Calculated properties

When Ga2S2Te (Cc) (+3% uniaxial strain along [100], other dimensions held) is calculated with r2SCAN+SOC, the E_strain is 3.735 meV atom⁻¹ and the uniaxial stress (tension positive) is 1.451 GPa. We ran DFT (LDA) on tantalum metal (Ta) (No. 229) (sheared by +4.5% between the [110] and [001] axes) (remark: doubtful) and found that its E_strain is 8.607 meV atom⁻¹. We ran DFT (LDA) on L10 AuCu (-2.4% axial strain in the [001] direction) (remark: doubtful: the k-mesh, or the interpolation on it, may be too coarse) and found that its E_strain is 2.243 meV atom⁻¹ and its uniaxial stress (tension positive) is -0.793 GPa. We ran PET-MAD-S 1.6 (machine-learned potential) on Y2Ru2Zn (Immm) (+1.2% shear strain between [010] and [100]) and found that its E_strain is 0.393 meV atom⁻¹ and its shear component of the stress tensor is 0.511 GPa. We ran SevenNet-0 (machine-learned potential) on Ag2Ga2SSe3 (No. 5) (-0.8% biaxial strain parallel to (001)) and found that its E_strain is 0.612 meV atom⁻¹ and its avg. in-plane stress (+ = tension) is -0.475 GPa. When chalcopyrite-type CuPN2 (-1.2% axial strain in the [001] direction) is calculated with DFT-PBEsol, the E_strain is 0.916 meV atom⁻¹ and the uniaxial stress (tension positive) is -2.559 GPa. We ran DFT-r2SCAN on RbYS2 (P63/mmc) (+0.75% biaxial strain in the (10-10) plane) and found that its E_strain is 0.892 meV atom⁻¹ and its avg. in-plane stress (+ = tension) is 0.689 GPa. We ran DFT-r2SCAN on Ga3BP4 (No. 115) (+2.25% biaxial strain parallel to (001)) and found that its E_strain is 9.915 meV atom⁻¹ and its avg. in-plane stress (+ = tension) is 3.809 GPa.